DFT results

cubic NaMg₂₆Se₂₆I (F4̄3m), (110) slab
functional: r²SCAN
surface energy: 0.51 J/m2

monoclinic LiAlSiO₄ (Pc)
functional: HSE
calculated band gap: 7.08 eV

hexagonal NbMnSi (P6̄2m)
functional: r²SCAN
net magnetic moment: 0.00 μB/atom

TaO(PO4) (Pnma), (011) surface
functional: r²SCAN
ionization energy: 9.45 eV

KMoO3 (Pm-3m)
functional: r2SCAN+rVV10
volume: 11.9 Å³/atom

Hg₂Nb₂O₇ pyrochlore
functional: r²SCAN
density: 8.06 g/cm³
energy above competing phases: -11 meV/atom
cohesive energy: 5.04 eV/atom

hexagonal HfNb₄O₈ (P6₃/mmc)
functional: r²SCAN
remark: no self-trapped carrier was found
electron self-trapping energy: 0.00 eV

monoclinic Mo₃₆N₁₉ (C2/m)
functional: r²SCAN
density: 9.46 g/cm³
energy above competing phases: 5 meV/atom
cohesive energy: 5.71 eV/atom
states at Fermi level: 0.63 per eV per atom